First-principles data

Task: estimate the DD-PBE0 on HSE06 geometries result for the vacancy–F complex (VSi–FO) in sinoite (disilicon dinitride oxide) (charge -1, spin 1, about C1 symmetry, nucleus: Si with 1 O at 1.62 Å and 3 N at 1.69 to 1.74 Å, 3.41 Å from the atom with the most spin) (remark: the isotropic part lacks core polarization).
Answer: isotropic hyperfine constant a(²⁹Si) 18.0 MHz and silicon-29 dipolar hyperfine coupling constant (A∥ − A_iso)/2 -0.96 MHz

Task: estimate the LDA result for Ba:ZrO2 in the antipolar Pbca phase, 3.12 cation% Ba, with compensating V_O on 1.56% of O sites (clamped to the polar phase's (001) plane at -2% biaxial strain, in its own lowest orientation, one quasi-random Zr31BaO63 cell) (remark: not checked against measurements).
Answer: shortest pseudocubic lattice parameter 4.917 Å, intermediate pseudocubic lattice parameter 5.127 Å and max(apc, bpc, cpc) 5.238 Å

Task: estimate the RPBE//r²SCAN+rVV10 result for the etch reaction HfF4(s) + 2 Hacac(g) → HfF2(acac)2(g) + 2 HF(g) of bulk crystalline HfF4 (space group C2/c) (remark: only r2SCAN+rVV10 has a lab check's verdict).
Answer: energy change of the overall reaction per etched atom 0.67 eV

Task: estimate the ωB97M-V//ωB97X-D3(BJ) result for gaseous Fe(acac)⁻ (quintet, anion of: (acetylacetonato)iron).
Answer: septet electronic energy relative to the quintet 0.43 eV

Q: What does r²SCAN-D4//ωB97X-D3(BJ) give for the gas-phase dissociative ionization e⁻ + SnH2(OMe2) → SnH(OMe2)⁺ + H + 2 e⁻ (remark: not checked against measurements)?
A: The 0 K thermochemical threshold energy is 8.77 eV.

Q: What does r²SCAN give for substitutional P on the N site (PN) in beta-silicon nitride (on the 6h site with 3 Si neighbours at a mean 1.74 Å)?
A: The r_min(P–Si), charge state q = -2 is 2.11 Å and the Δr(P) from the lattice site, q = -2 is 0.76 Å.

Q: What does r²SCAN give for Ag on Ta's site in B-Ta2O5 (space group C2/c) (remark: this charge state isn't settled)?
A: The r_min(Ag–O), charge state q = +4 is 1.94 Å and the Δr(Ag) from the lattice site, q = +4 is 0.30 Å.

Task: estimate the PBEsol + Boltzmann transport with a constant mean free path result for CoBe12 (space group I4/mmm) (r2SCAN structure) (remark: not checked against measurements).
Answer: transverse orbital magnetoresistance Δρ/ρ at Bλ = 100 T nm (averaged over three axes) 0.95 %, transverse orbital magnetoresistance Δρ/ρ at Bλ = 1000 T nm (averaged over three axes) 26 %, longitudinal Lorentz-force magnetoresistance Δρ/ρ0 (three-axis mean, B × mean free path = 100 T nm) 0.34 % and longitudinal Lorentz-force magnetoresistance Δρ/ρ0 (three-axis mean, B × mean free path = 1000 T nm) 4.8 %

Task: estimate the ωB97M(2)//PBE0-D3(BJ) result for the gas-phase reaction Rh(CO)3(NO) → Rh(CO)3 + NO (remark: not checked against measurements).
Answer: ΔH_diss(298 K) of the bond 188.3 kJ mol⁻¹

Task: estimate the transition-state theory on ωB97M-V//r²SCAN+rVV10 (no better than guessing on published processes) result for the initial uptake of tricarbonyl(trimethylenemethane)ruthenium after the inhibitor acetic acid (100 Pa; a layer with a one-molecule gap in each cell wherever it stays) on (2×1)-reconstructed Si(100) with each dimer atom capped by a single H compared with amorphous SiO2 bearing 4.1 OH/nm² (precursor at 10 Pa) (remark: r2SCAN+rVV10 missed its lab check on sticking probabilities; first steps on ideal surfaces, not a film's selectivity; one patch of a glass that a learned potential made; the reference surface relaxed to a lower form; the slab has a lower form; this approach missed its lab check on selectivity; uptake on H-terminated Si is rough).
Answer: log10 uptake selectivity (rate on H-terminated Si over rate on SiO2) at 150 °C -3.4

Q: What does r²SCAN+rVV10 give for the reaction O-H* + O-SiH2Cl* → (O)2SiH2* + HCl (later ligand exchange; following O-H* + SiH2Cl2 → O-SiH2Cl* + HCl; the grafted Si is bonded to one O of the surface) on a-InGaZnO4 surface, OH coverage 6.9 nm⁻² (1.16 nm² cell) (remark: not checked against measurements; may be largely strain; one patch of a glass that a learned potential made)?
A: The reaction energy including product desorption is 0.50 eV, the surface reaction energy excluding product desorption is 0.01 eV and the desorption energy of the volatile product is 0.49 eV.

Q: What does B2GP-PLYP-D3(BJ)//ωB97X-D3(BJ) give for the gas-phase DEA channel Ga(OSiH3) + e⁻ → Ga⁻ + SiH3O (remark: not checked against measurements; an atom's spin-orbit lowering may be too small)?
A: The 0 K thermochemical threshold energy is 4.98 eV.

Q: What does ωB97X-D3(BJ) give for gaseous SiH(NHtBu)⁻ (doublet, anion of: (tert-butylamido)hydridosilicon) (remark: more diffuse functions might bind the anion more; the ion is at best metastable)?
A: The q_Hirshfeld(Si) is -0.45 e, the Hirshfeld charge of the monatomic H ligand on the Si center is -0.17 e, the Hirshfeld charge on the tert-butylamido ligand is -0.38 e, the Hirshfeld spin population on the Si atom is 0.80, the Hirshfeld spin on the terminal H bound directly to the central Si is 0.04 and the Hirshfeld spin population on the tert-butylamido ligand is 0.16.

Q: What does r²SCAN + T-matrix and Boltzmann transport give for P in an interstitial position (P(i)) in corundum (alumina) (charge +3, no free-carrier scattering, averaged over directions) (remark: this method missed its lab check on dopants that give free carriers; the defect's scattering is probably a little low)?
A: The κL at 300 K with 1 × 10¹⁷ defects/cm³ is 39.5 W/(m K), the phononic thermal conductivity at 300 K with 1 × 10¹⁸ defects per cubic centimeter is 39.3 W/(m K), the kL (300 K, defect conc. 1e19 cm⁻³) is 37.3 W/(m K), the lattice thermal conductivity at 300 K for a defect concentration of 1 × 10²⁰ cm⁻³ is 27.4 W/(m K) and the phononic thermal conductivity at 300 K with 1 × 10²¹ defects per cubic centimetre is 13.8 W/(m K).

Task: estimate the ωB97M-V/C-PCM//B3LYP-D4 result for the aqueous cleavage of the Si-O bond of SiF3-OSiF3 (a cluster model of SiO2) by water (3 further explicit waters, in pure water, associative path) (remark: this method missed its lab check).
Answer: ΔGRC relative to isolated reactants (T = 25 °C) 18.9 kJ mol⁻¹, ΔG‡(TS1) vs. separated reactants (Si–O formation, 25 °C) 24.0 kJ mol⁻¹, Gibbs free energy at 25 °C of adduct intermediate Int1 referenced to the infinitely separated reactants 0.7 kJ mol⁻¹, G_rel of intermediate 2 (adduct, 25 °C, reference: reactants at infinite separation) 8.4 kJ mol⁻¹, ΔG(isolated reactants → TS3) at 25 °C with Si-O bond breaking and H transfer in TS3 25.3 kJ mol⁻¹ and Gibbs energy ΔG of the post-reactive complex relative to the reactants at infinite separation (25 °C) 16.7 kJ mol⁻¹

Task: estimate the ωB97M-V/C-PCM//B3LYP-D4 result for Si(OSiH3)(OH)2–OSiH3 + H2O (aqueous Si–O cleavage assisted by NH3, SiO2 cluster model) (3 further explicit waters, etchant at 1 mol/L, associative path) (remark: this method missed its lab check).
Answer: effective activation Gibbs energy at 25 °C (maximum rise above the lowest preceding minimum, reactants included) 70.3 kJ mol⁻¹ and decadic logarithm of the Eyring–Polanyi rate per bond in s⁻¹ at 25 °C with etchant at 1 mol dm⁻³ 0.5